| formula | system | functional | remark | minimum bond distance r_min(Al–N) [Å] | maximum Al–N bond length [Å] | Al–Mg bond length to the adsorbate [Å] |
|---|---|---|---|---|---|---|
| bare AlN(10-10) | surface Al atom (bonded to 4 N, and to Mg of the adsorbate; 0.9 Å below the adsorbate-free surface's top heavy atom) beside intact adsorbed MgCp2, coverage 1.08 per nm² | r2SCAN+rVV10 | partly dissociated, with a bond stretched by over 18% | 1.87 | 1.89 | 2.62 |